Pmmn TaNi3(001) on R-3 ZnPtF6(01-12) by r2SCAN+rVV10 -> shortest nearest-neighbor distance across the interface 1.95 Å, dipole potential step across the interface -2.74 eV
BaO(100) [Fm-3m] grown on Bi2MoO6(110) [Pca2_1], coincidence cell 2 by r2SCAN+rVV10 with HSE06 band edges -> valence band step from Bi2MoO6 to BaO 1.27 eV, conduction band step from Bi2MoO6 to BaO 1.45 eV
Fm-3m Au(111) on F-43m BeS(110) by r2SCAN+rVV10 -> shortest nearest-neighbor distance across the interface 2.52 Å, dipole potential step across the interface 0.501 eV
CdS(10-10) [P6_3mc] grown on BaS3(100) [P-42_1m] by r2SCAN+rVV10 with HSE06 band edges -> valence band step from BaS3 to CdS -0.480 eV, conduction band step from BaS3 to CdS -0.740 eV
W(110) on YAlO3(100) (orthorhombic perovskite structure) by r2SCAN+rVV10 -> interfacial distance 1.85 Å
I4/mmm Pt2Si(101) on Fm-3m ZrO2(110) by r2SCAN+rVV10 -> shortest nearest-neighbor distance across the interface 2.27 Å, dipole potential step across the interface 1.41 eV
CoNi3Si8 (Pm-3m) by r2SCAN -> density ρ 4.98 g/cc, formation energy with respect to competing phases -18 meV per atom, crystal binding energy relative to isolated atoms 5.07 eV atom⁻¹, total DOS at the Fermi energy 0.14 per eV per atom
BaTiO3(100) [P4mm] grown on Ba3P2O8(0001) [R-3m] by r2SCAN+rVV10 with HSE06 band edges -> valence band step from Ba3P2O8 to BaTiO3 0.928 eV, conduction band step from Ba3P2O8 to BaTiO3 -2.85 eV
Ar(111) [Fm-3m] grown on Zn2V2O7(110) [C2/m], coincidence cell 3 by r2SCAN+rVV10 with HSE06 band edges -> valence band step from Zn2V2O7 to Ar -2.77 eV, conduction band step from Zn2V2O7 to Ar 4.19 eV
BaS(100) [Fm-3m] grown on Ca4P2O(001) [I4/mmm] by r2SCAN+rVV10 -> work of separation 1.24 J/m2, shortest nearest-neighbor distance across the interface 2.79 Å, dipole potential step across the interface -0.391 eV
P21/m MoTe2(001) on Fm-3m MgO(100) by r2SCAN+rVV10 -> shortest nearest-neighbor distance across the interface 3.16 Å, dipole potential step across the interface 0.107 eV
orthorhombic Nb2SiS (Pmm2) by r2SCAN -> density ρ 6.27 g/cc, formation energy with respect to competing phases 189 meV per atom, crystal binding energy relative to isolated atoms 5.90 eV atom⁻¹, total DOS at the Fermi energy 0.24 per eV per atom
vertical phosphorene/In2Se3-tet heterostructure of monolayers by r2SCAN+rVV10 with HSE06 band edges -> conduction band step from In2Se3-tet to phosphorene 0.163 eV
CsF(110) [Fm-3m] grown on SnSe(100) [Pnma] by r2SCAN+rVV10 with HSE06 band edges -> valence band step from SnSe to CsF -3.67 eV, conduction band step from SnSe to CsF 2.69 eV
GeO2(10-10) [P3_121] grown on MgB7(011) [Imma] by r2SCAN+rVV10 with HSE06 band edges -> valence band step from MgB7 to GeO2 -3.50 eV, conduction band step from MgB7 to GeO2 -0.219 eV
V(110)/tetragonal zirconia-type ZrO2(001) interface by r2SCAN+rVV10 (remark: this method failed a lab check: a work of adhesion's change between two substrates) -> work of separation 2.99 J/m2, work of adhesion (capped at twice the metal surface energy) 2.99 J/m2, Young's contact angle 88.6 °